## Zr2RhPt (Amm2)
r2SCAN results
average interband contribution to Im(ε) in the 800–2500 nm range: 37

## FeNNb (No. 129)
r2SCAN results
average interband contribution to Im(ε) in the 800–2500 nm range: 23

## PtScSn (No. 190)
r2SCAN results
average interband contribution to Im(ε) in the 800–2500 nm range: 21

## LaMgPdSn2 (No. 119)
r2SCAN results
average interband contribution to Im(ε) in the 800–2500 nm range: 27

## Br4Ga5La10 (No. 140)
r2SCAN+rVV10 results
average interband contribution to Im(ε) in the 800–2500 nm range: 27

## Au6BaCa2 (No. 71)
r2SCAN results
average interband contribution to Im(ε) in the 800–2500 nm range: 18

## InRhSc (No. 189)
r2SCAN results
average interband contribution to Im(ε) in the 800–2500 nm range: 30

## As8NiRu3 (No. 10)
r2SCAN results
average interband contribution to Im(ε) in the 800–2500 nm range: 10

## Bi2Ga2Zn (No. 127)
r2SCAN results
average interband contribution to Im(ε) in the 800–2500 nm range: 69

## B2TaTi (No. 38)
r2SCAN results
average interband contribution to Im(ε) in the 800–2500 nm range: 16

## AuGe3La2 (No. 44)
r2SCAN results
average interband contribution to Im(ε) in the 800–2500 nm range: 26

## La5Sb4Sn (No. 87)
r2SCAN+rVV10 results
average interband contribution to Im(ε) in the 800–2500 nm range: 13

## AgSb4 (No. 14)
r2SCAN+rVV10 results
average interband contribution to Im(ε) in the 800–2500 nm range: 20

## Rb2LaThS4 (P2/m)
r2SCAN+rVV10 results
average interband contribution to Im(ε) in the 800–2500 nm range: 1.6

## ordered Ba0.5Ca0.5LaSe2 (No. 10)
r2SCAN+rVV10 results
average interband contribution to Im(ε) in the 800–2500 nm range: 3.2

## ordered CaGa0.2Al0.8Si (No. 187)
r2SCAN results
average interband contribution to Im(ε) in the 800–2500 nm range: 13

## In4IrRhY2 (No. 38)
r2SCAN results
average interband contribution to Im(ε) in the 800–2500 nm range: 28

## VWAl (Cmcm)
r2SCAN results
average interband contribution to Im(ε) in the 800–2500 nm range: 42

## B6Cr2Sc (No. 191)
r2SCAN results
average interband contribution to Im(ε) in the 800–2500 nm range: 32

## AlMo5 (No. 12)
r2SCAN results
average interband contribution to Im(ε) in the 800–2500 nm range: 56

## AcAl2GePt (No. 107)
r2SCAN results
average interband contribution to Im(ε) in the 800–2500 nm range: 31

## BiIn2Sc5 (No. 140)
r2SCAN results
average interband contribution to Im(ε) in the 800–2500 nm range: 30

## AuZn3 (No. 194)
r2SCAN results
average interband contribution to Im(ε) in the 800–2500 nm range: 22

## Ag6Au (No. 166)
r2SCAN results
average interband contribution to Im(ε) in the 800–2500 nm range: 11